[r²SCAN] substitutional S on the Si sublattice at the (211) twin boundary in C11b MoSi2, Si substitutional site, 2.5 Å off the boundary plane, 1 solute/0.85 nm² (remark: not checked against measurements): segregation energy E_seg (zero: solute substituting in bulk MoSi2, negative: bound) = -0.22 eV
[r²SCAN] molybdenite (MoS2) (No. 194), N-Ti pair (NS–TiMo), 2H, expt. lattice, -1 charge state (remark: such values missed their lab check, which had only other elements): initial-state contribution to the S 2p XPS binding-energy shift from the pristine crystal, averaged over 2 atoms 4.1 Å from the defect centre = -0.43 eV, initial-state Mo 3d core-level binding energy shift relative to the pristine crystal for an atom 4.1 Å from the defect center = -0.43 eV
[PBE0-D3(BJ)/SMD//B3LYP-D4] aqueous oxidation of the Si-H bond of SiH2(SiH3)-H (a cluster model of silicon) by H2O2 with HCl, 3 extra waters included explicitly, relative to the preassociated etchant at 1 M, single-step oxidation path (remark: this method missed its lab check; the change with temperature is unreliable): log10 of the reaction rate per bond in 1/s from the Eyring equation at 80 °C with the preassociated etchant complex at 1 M = -6.3
[HSE] corundum (Al2O3), Cl-Ga pair (ClO–GaAl), charge 0, spin 1/2, about C1 symmetry, nucleus: O with 3 Al at 1.81 to 1.93 Å and 1 Ga at 1.90 Å, 1.9 Å from the atom with the most spin (remark: this charge is never the stable one): net p-electron spin within the atom's projector augmented-wave sphere = 0.089 electrons